Computed values

DFT (PBE) predicts that GaInN2 (Cm) has a mean distance from the In site to its 4 nearest neighbours of 2.165 Å.

DFT (PBEsol) predicts that orthorhombic FeZn3C4 (Immm) (at 12 GPa) has a lattice constant a of 3.360 Å, a lattice constant b of 4.220 Å, a lattice constant c of 10.37 Å, a density of 6.777 g/cm³, a mean distance to the nearest neighbour of 1.738 Å and a shortest distance from Zn to its first shell of neighbours of 2.132 Å.

DFT-LDA gives SrSiS2F2 (Pmn21) (remark: doubtful) a hole mass (harmonic mean over directions) of 4.904 m_e.

AM05+U gives Sr2CuTlO5 (P4/mmm) (on the lattice of Ba2CuTlO5) (remark: doubtful) a density of states within about 0.2 eV of the Fermi level of 0.474 states/eV per atom.

DFT (PBEsol) gives monoclinic PdPt2Co3O6 (C2/m) (at 8 GPa) a density of states within about 0.4 eV of the Fermi level of 0.267 states/eV per atom.

Experiment gives InAs (F-43m) a shear modulus of 28 GPa and a Young's modulus of 74 GPa. DFT (PBE) gives wurtzite InAs (P63mc) a shear modulus (Hill average) of 24.35 GPa, a Young's modulus (Hill average) of 62.53 GPa, an elastic constant C11 of 83.29 GPa, an elastic constant C12 of 35.26 GPa, an elastic constant C13 of 25.09 GPa and an elastic constant C33 of 97.26 GPa.

DFT (PBE) predicts that wurtzite MgTe (P63mc) has a shear modulus (Hill average) of 12.08 GPa, a Young's modulus (Hill average) of 32.42 GPa, an elastic constant C11 of 51.43 GPa, an elastic constant C12 of 27.98 GPa and an elastic constant C13 of 23.19 GPa.

DFT (PBE) predicts that an isolated sheet of HfSeTe (in-plane strain: +1.2%, biaxial) has an ionization potential of 4.76 eV.

optB88-vdW predicts that orthorhombic Sn2SSe (Pmn2_1) (biaxial ε_∥ = -2%, (010) plane) has a theoretical band gap of 0.32 eV.

DFT (PBEsol) gives monoclinic Al3V3N8 (Pm) (remark: doubtful) a mean electron mass of 2.36 electron masses.

optB88-vdW gives trigonal Hf2GeO6 (P-3m1) a theoretical smallest direct gap of 2.325 eV.

DFT (PBE) predicts that orthorhombic AgCu2In (Cmmm) (at the lattice parameters of AgCu2Al) has a density of states within about 0.2 eV of the Fermi level of 0.255 states/eV per atom and a mean Fermi velocity of 11.23 10⁵ m/s.

SevenNet-l3i5+D3(BJ) (machine-learned potential) gives monoclinic Pb2LaTaO6 (C2/m) an energy of formation of -2.37 eV per atom.

rigid-ion Morse (force field) predicts that hexagonal titanium orthosilicate (TiSiO4) (P-6m2) has a volume of 20.0 Å³ per atom.

DFT (PBEsol) gives tetragonal NiCuAl (I4mm) (biaxial ε_∥ = -1%, (100) plane) a lattice constant c of 8.192 Å, a density of 7.066 g/cm³, a mean distance to the nearest neighbour of 2.456 Å, a shortest distance from Cu to its first shell of neighbours of 2.495 Å and a longest distance from Cu to its first shell of neighbours of 2.973 Å.

r2SCAN meta-GGA predicts that trigonal Sc4AlBN6 (P3m1) (at the lattice parameters of Ga4AlBN6) has a theoretical band gap of 2.68 eV.

r2SCAN+rVV10 gives alpha-caesium perrhenate (I4_1/amd) a mean electron mass of 2.25 electron masses.

In experiments on LuVO3 (distorted perovskite, Pnma), the ordered moment is 1.18 μB (for V, 4.2 K, neutron diffraction). DFT (PBEsol) gives LuVO3 (Pm-3m) (remark: doubtful) a spin polarisation near the Fermi level of 19.47 % and a largest spin moment on one atom of 0.337 μB.

As measured, VO2 (P42/mnm) has a density of 4.65 g/cm³ (C4 (rutile type)) and a = 4.53, c = 2.869 Å (rutile, tetragonal high-temperature phase). DFT (PBE) predicts that rutile vanadium(IV) oxide (P4_2/mnm) has a density of 4.620 g/cm³, a mean distance to the nearest neighbour of 1.922 Å, a lattice constant a of 4.584 Å, a lattice constant c of 2.838 Å and a mean distance from the V site to its 6 nearest neighbours of 1.930 Å.

optB88-vdW predicts that an isolated sheet of SbVC2 (in-plane strain: +2.4%, biaxial) has an energy relative to the unstrained cell of 18.06 meV/atom and a mean in-plane stress, positive in tension of 4.797 N/m.

PET-OMat-S (machine-learned potential) predicts that orthorhombic NbMoO5 (Amm2) (biaxial ε_∥ = -2.4%, (001) plane) has a volume of 13.7 Å³ per atom.

PET-OMat-S (machine-learned potential) gives rhombohedral PbSnSSe (R3m) ([1-100], [0001] shear strain component = +2.25%) an energy relative to the unstrained cell of 1.218 meV/atom and a shear stress of 0.693 GPa.

DFT (PBE) gives monoclinic GaAl2N3 (Pm) a hole mass (harmonic mean over directions) of 0.606 m_e.

As measured, BaSe (Fm-3m) has a smallest direct gap of 3.66 eV (NaCl structure, 2 K, at X). GW (G0W0 from PBE) predicts that rock-salt barium monoselenide has a theoretical smallest direct gap of 3.431 eV.